{"formula": "HfTaC2", "sg": "Pm", "case": "+3% shear strain between [001] and [010]", "xc": "DFT (r2SCAN)", "mean nearest-neighbour distance [Å]": 2.236, "shortest bond length from Hf to its first coordination sphere [Å]": 2.258, "longest Hf–neighbour distance in the first coordination sphere [Å]": 2.336}
{"formula": "GaO3Sc", "sg": "C2/m, no. 12", "case": "at the lattice parameters of GdGaO3", "xc": "DFT-PBEsol", "mean nearest-neighbour distance [Å]": 1.988, "average distance from the Sc site to its 7 nearest neighbors [Å]": 2.294}
{"formula": "WSe2", "case": "sheet", "xc": "DFT-PBEsol", "mean nearest-neighbour distance [Å]": 2.542, "vertical distance between the top and bottom atoms [Å]": 3.463, "unit cell dimension a [Å]": 3.224, "average distance from the W site to its 6 nearest neighbors [Å]": 2.542}
{"formula": "Al3As5Ga3P", "sg": "P3m1, no. 156", "case": "at the lattice parameters of In3Al3PAs5", "xc": "DFT-PBE", "mean nearest-neighbour distance [Å]": 2.546, "average distance from the Ga site to its 4 nearest neighbors [Å]": 2.569}
{"formula": "wurtzite HgS", "xc": "DFT (r2SCAN)", "remark": "doubtful", "mean nearest-neighbour distance [Å]": 2.569}
{"formula": "KY3S3TeSe", "sg": "P-6", "case": "on the lattice of AgY3S3TeSe", "xc": "DFT-PBEsol", "mean nearest-neighbour distance [Å]": 2.597, "average distance from the K site to its 3 nearest neighbors [Å]": 2.762}
{"formula": "Ga2S2Te", "sg": "I4/mmm", "xc": "DFT-PBEsol", "mean nearest-neighbour distance [Å]": 2.654, "unit cell dimension a [Å]": 4.574, "length of lattice vector c [Å]": 9.162, "average distance from the Ga site to its 5 nearest neighbors [Å]": 2.511}
{"formula": "ZrTiS3Se", "sg": "P3m1", "case": "+5.4% shear strain between [1-100] and [0001]", "xc": "r2SCAN+D3(BJ)", "mean nearest-neighbour distance [Å]": 2.507, "shortest bond length from Zr to its first coordination sphere [Å]": 2.540, "longest Zr–neighbour distance in the first coordination sphere [Å]": 2.545}
{"formula": "O2Ti", "sg": "P6422, no. 181", "case": "(0001) biaxial strain, ε_∥ = -3%, ε_⊥ = 0", "xc": "DFT-PBEsol", "mean nearest-neighbour distance [Å]": 1.786, "shortest bond length from O to its first coordination sphere [Å]": 1.786, "longest O–neighbour distance in the first coordination sphere [Å]": 1.786}
{"formula": "PtPdF8", "sg": "C2", "case": "+1% uniaxial strain along [100], other dimensions held", "xc": "DFT-PBE", "mean nearest-neighbour distance [Å]": 1.930, "shortest bond length from Pt to its first coordination sphere [Å]": 1.891, "longest Pt–neighbour distance in the first coordination sphere [Å]": 2.045}
{"formula": "VMoC", "sg": "P3m1", "case": "+1% biaxial strain in the (11-20) plane, other dimensions held", "xc": "DFT-PBE", "mean nearest-neighbour distance [Å]": 2.062, "shortest bond length from V to its first coordination sphere [Å]": 2.034, "longest V–neighbour distance in the first coordination sphere [Å]": 2.045}
{"formula": "CEuO3", "sg": "R3m, no. 160", "case": "at the lattice parameters of BaCO3", "xc": "DFT-PBE", "mean nearest-neighbour distance [Å]": 1.558, "average distance from the Eu site to its 9 nearest neighbors [Å]": 2.867}
{"formula": "Mg2Zn5S6Se", "sg": "R3m", "case": "on the lattice of Cd2Zn5S6Se", "xc": "DFT-PBE", "mean nearest-neighbour distance [Å]": 2.415, "average distance from the Mg site to its 4 nearest neighbors [Å]": 2.494}
{"formula": "MoN2Ta", "sg": "P4/mmm, no. 123", "case": "at the lattice parameters of TaNbN2", "xc": "DFT-PBEsol", "mean nearest-neighbour distance [Å]": 2.186, "average distance from the Mo site to its 6 nearest neighbors [Å]": 2.187}
{"formula": "Ti3Se4Te2", "sg": "P-3m1", "case": "on the lattice of Sn3Se4Te2", "xc": "rev-vdW-DF2", "mean nearest-neighbour distance [Å]": 2.704, "average distance from the Ti site to its 6 nearest neighbors [Å]": 2.705}
{"formula": "wurtzite LiF", "sg": "P63mc", "case": "+2% biaxial strain in the (0001) plane, other dimensions held", "xc": "DFT-PBEsol", "mean nearest-neighbour distance [Å]": 1.893, "shortest bond length from Li to its first coordination sphere [Å]": 1.893, "longest Li–neighbour distance in the first coordination sphere [Å]": 1.897}